DFT results

With r2SCAN, harmonic, we obtain for La₃Mg₅ in No. 65 a lowest Γ-point optical phonon frequency (r2SCAN, negative if imaginary) of 24 cm-1, a highest zone-centre mode frequency from r²SCAN, neglecting LO–TO splitting of 213 cm-1, a lowest phonon frequency at cell-doubling wave vectors from r2SCAN (negative values denote imaginary modes) of -37 cm-1, a frequency of the leading phonon instability in r²SCAN (negative, 0 if no mode is unstable) of -37 cm-1 and a maximum phonon frequency (r2SCAN) of 216 cm-1.
With r2SCAN, we obtain for Ag₈Zn₄In in No. 12 a mass per unit volume of 9.51 g/cm³, an energy relative to competing phases of 30 meV per atom, a cohesive energy per atom of 2.42 eV per atom and an electronic density of states at the Fermi level N(EF) of 0.24 per eV per atom.
Calculations on MgZrO₃ in No. 148 with r2SCAN yield an E_form of -3.4 eV per atom.
Calculations on a (201) slab of pyrite-type RhTe₂ with PBEsol yield a workfunction of 4.7 eV.
With r2SCAN, we obtain for BaCrN₂ in No. 129 (remark: the magnetic order is undecided) a net magnetic moment μ of 0.5 μ_B/atom.
Calculations on Sr₄Ti₃O₁₀ in No. 139 with r2SCAN yield a net magnetic moment μ of 0.0 μ_B/atom.
With r2SCAN+rVV10, we obtain for YSb₃Te₆ in No. 11 a cell volume per atom of 33 Å3/atom.
With r2SCAN+rVV10, we obtain for the (11-20) surface of NaSr3NbO6 in R-3c a χ (semilocal DFT) of 0.01 eV and an ionization energy (IE) calculated with a semilocal XC functional of 3.89 eV.
Calculations on Bi₇Cd₁₆AlSb₈O₄₈ in No. 146 with r2SCANh yield a computed Eg of 3.2 eV.
With r2SCAN, we obtain for V₆NiRh in No. 200 an E_form of -0.3 eV per atom.
With r2SCAN+rVV10, we obtain for BaIn₂P₂ in No. 11 an elongation of the equilibrium morphology of 1.08, a flatness of the minimum-surface-energy crystal shape of 1.04, a largest {hkl} Wulff area fraction of 59 %, a weighted surface energy γ̄ (Wulff shape) of 0.61 J/m^2, an E_f of a 5 nm nanoparticle of -0.622 eV per atom and a particle sphericity from the Wulff construction of 0.832.
Calculations on a (001) slab of Mn₄Al₁₁ in No. 2 with r2SCAN (remark: on (001), next to Al and Mn) yield a H₂ dissociated-state energy with the fragments next to each other (r2SCAN meta-GGA) of -0.52 eV.
With r2SCAN, we obtain for K24Ag7BiF48 in P-1 an E_form of -2.4 eV per atom.
Calculations on SrAl2Te4 in P4/nbm with derived from HSE06, and from the study of doping limits (r2SCAN, against HSE06's band edges) yield a separation of the n-type and p-type Fermi-level pinning energies of 1.90 eV.
Calculations on the (100) surface of Hf2TiSi2 in P4/mbm with PBEsol yield a surface energy σ of 2.4 J/m^2.
Calculations on a (102) slab of BaNpO₄ in No. 57 with r2SCAN yield an ionisation energy of 5.0 eV.